Relaxed structures from a DFT study of the reaction SiH3Cl* → SiH2Cl* + H* on Si-terminated tetragonal WSi2(112) precovered with 16.9 F per nm²

They can include metastable forms and reference structures, such as a clean host or a free molecule. Learned potentials proposed many of the starting structures, and made any amorphous part.

A slab (F21Si60W24), relaxed in rev-vdW-DF2 with the first 48 atoms held:
105
Lattice="12.8777 0 0 -3.2607 9.6582 0 0 0 25" pbc="T T F"
Si 3.079 3.092 6
Si 9.518 3.092 6
Si -0.154 6.311 6
Si 6.285 6.311 6
Si 3.051 9.531 6
Si 9.49 9.531 6
Si 5.51 2.3 6.67
Si 11.949 2.3 6.67
Si 2.276 5.519 6.67
Si 8.715 5.519 6.67
Si -0.957 8.739 6.67
Si 5.482 8.739 6.67
W 1.479 1.485 7.322
W 7.918 1.485 7.322
W 4.685 4.705 7.322
W 11.124 4.705 7.322
W 1.451 7.924 7.322
W 7.89 7.924 7.322
Si 3.887 0.671 7.973
Si 10.326 0.671 7.973
Si 0.654 3.89 7.973
Si 7.093 3.89 7.973
Si 3.86 7.109 7.973
Si 10.299 7.109 7.973
Si 3.085 3.098 8.643
Si 9.524 3.098 8.643
Si -0.148 6.317 8.643
Si 6.29 6.317 8.643
Si 3.057 9.537 8.643
Si 9.496 9.537 8.643
W 5.493 2.283 9.294
W 11.932 2.283 9.294
W 2.26 5.503 9.294
W 8.699 5.503 9.294
W -0.973 8.722 9.294
W 5.465 8.722 9.294
Si 1.462 1.468 9.946
Si 7.901 1.468 9.946
Si 4.668 4.688 9.946
Si 11.107 4.688 9.946
Si 1.435 7.907 9.946
Si 7.874 7.907 9.946
Si 3.893 0.676 10.616
Si 10.332 0.676 10.616
Si 0.66 3.896 10.616
Si 7.099 3.896 10.616
Si 3.866 7.115 10.616
Si 10.304 7.115 10.616
W 3.062 3.072 11.236
W 9.491 3.11 11.217
W 3.032 9.511 11.233
W 9.482 9.509 11.221
W -0.155 6.296 11.257
W 6.283 6.31 11.251
Si 5.449 8.7 11.902
Si 5.476 2.239 12.029
Si 11.862 2.244 12.04
Si 2.293 5.425 12.014
Si -1.045 8.729 11.952
Si 8.661 5.529 12.089
Si 1.459 1.472 12.469
Si 7.912 1.535 12.501
Si 4.716 4.691 12.483
Si 1.451 7.855 12.524
Si 11.134 4.735 12.552
Si 7.969 8.015 12.67
W 3.905 0.658 13.216
W 10.195 0.704 13.164
W 0.703 3.864 13.215
W 7.099 3.915 13.232
W 3.922 7.16 13.186
W 10.357 7.152 13.238
Si -0.183 6.173 13.811
Si 5.755 5.848 14.319
Si 2.589 8.931 14.382
Si 2.47 2.281 14.452
Si 9.026 2.498 14.481
Si -0.376 8.426 14.531
Si 5.567 8.737 14.462
F -0.357 2.834 14.966
F 5.977 3.06 15.032
F 10.147 3.652 14.997
F 2.918 6.221 15.007
Si 11.551 1.447 15.072
Si 5.126 1.638 15.087
Si 1.999 4.847 15.075
Si 8.192 5.096 15.107
F 9.624 5.963 15.139
F 6.642 0.737 15.227
F 7.278 6.598 15.198
F 0.246 0.447 15.325
F 3.4 3.873 15.31
Si 9.62 8.38 15.412
F 5.262 5.488 15.821
F 2.23 8.395 15.868
F 2.021 1.975 15.971
F 8.495 2.116 15.959
F 8.138 8.611 16.005
F -0.313 8.504 16.13
F 5.406 8.663 16.059
F 1.408 4.941 16.543
F 4.717 1.633 16.616
F 11.231 1.564 16.622
F 8.077 4.712 16.639
F -2.584 7.925 16.78
